Calculated properties

Task: estimate the r²SCAN with a full core hole result for an O atom (of a hydroxyl; neighbours Ga at 1.94 Å (which has 5 O), Ga at 1.97 Å (5 O); H at 0.968 Å; 0.97 Å from the defect) at interstitial H (charge +1; as a hydroxyl; nearest metals Ga at 2.4 Å, Ga at 2.5 Å, Ga at 3.0 Å, Ga at 3.3 Å and Ga at 3.4 Å) in amorphous Ga$_{2}$O$_{3}$ (a-Ga$_{2}$O$_{3}$) (remark: such values missed their lab check; a learned potential made the glass).
Answer: shift in the O K-edge absorption threshold with respect to the same atom without the defect 1.30 eV and defect-induced shift of the same atom's O K-edge absorption centroid 0.26 eV

Task: estimate the r2SCAN result for Sn on Hf's site next to interstitial F in monoclinic HfO2 (space group P21/c) (charge -3, atom: Sn with 7 O at 2.23 to 2.63 Å and 1 F at 2.52 Å, part of the defect).
Answer: ground-state Bader charge of Sn 1.54 e

Q: What does a collision-limit estimate on PBE0-D3(BJ) give for the gas-phase reaction Ti(OMe)3(OEt) → Ti(OMe)3 + OEt (remark: not checked against measurements)?
A: The log10 of an upper bound on the high-pressure rate constant in s⁻¹ at 200 °C is -19.7, the log10 of an upper bound on the high-pressure rate constant in s⁻¹ at 300 °C is -12.4 and the log10 of an upper bound on the high-pressure rate constant in s⁻¹ at 400 °C is -7.3.

Q: What does LAK on r²SCAN geometries give for an O atom (bonded to 2 Ga and 2 Zn; 3.72 Å from the defect) at an O vacancy (charge 0; the missing O was bonded to 2 In, 1 Ga and 1 Zn; nearest metals Ga at 1.5 Å, Zn at 2.2 Å, In at 2.3 Å, In at 2.8 Å and Ga at 3.3 Å) in a-InGaZnO$_{4}$ (cooling rate 270 K/ps) (remark: such values missed their lab check; a learned potential made the glass)?
A: The nuclear quadrupole coupling constant C_Q of ¹⁷O is 2.45 MHz.

Task: estimate the optB88-vdW//r²SCAN+rVV10 result for the reaction O-H* + Hf(NMe2)4 → O-Hf(NMe2)3* + HNMe2 (Hf(NMe2)4 = tetrakis(dimethylamido)hafnium) at a full inhibitor layer of bis(dimethylamino)dimethylsilane (bound by SiMe2(NMe2)2 + H* → SiC4H12N* + C2H7N; 3.1 per nm²), less one molecule per cell, on amorphous Ta$_{2}$O$_{5}$ with 4.7 OH/nm² (1.27 nm² cell) (remark: not checked against measurements; from a constrained structure, not a true saddle; one patch of a glass that a learned potential made; the slab has a lower form).
Answer: TS energy relative to separated reactants -0.89 eV and activation barrier relative to the adsorbed state 0.22 eV

Q: What does ωB97M-V//ωB97X-D3(BJ) give for the gas-phase dissociative ionization e⁻ + InH2(tBu) → InH(tBu) + H⁺ + 2 e⁻ (remark: not checked against measurements)?
A: The thermochemical threshold at 0 K is 16.43 eV.

Task: estimate the harmonic transition-state theory on optB88-vdW//rev-vdW-DF2 result for the reaction MoOF4* + Al* → MoOF3* + AlF* on Mo(110) (remark: the same calculation in rev-vdW-DF2 missed its lab check on barriers).
Answer: log10(k$_{f}$/s⁻¹) at 200 °C, per site at unit coverages 10.8, log10(k$_{f}$/s⁻¹) at 300 °C, per site at unit coverages 11.2, log10(k$_{f}$/s⁻¹) at 400 °C, per site at unit coverages 11.4 and log10 of the reverse rate constant in s⁻¹ at 300 °C, per site at unit coverages -1.1

Q: What does ωB97M-V/SMD//B3LYP-D4 give for aqueous Si-Ge scission with HF as the etching species (Si(OH)$_{3}$-GeH$_{3}$ cluster for SiGe) (3 further explicit waters, etchant at 1 mol/L, associative path) (remark: this method missed its lab check; the change with temperature is unreliable; ωB97M-V's barriers for Ge and SiGe are far above those from measured etch rates)?
A: The Gibbs free energy of activation ΔG‡ at 80 °C for the greatest climb from the reactants or any previously reached minimum is 64.1 kJ/mol and the log₁₀(k$_{TST}$/s⁻¹) per bond (80 °C, [etchant] = 1 M) is 3.4.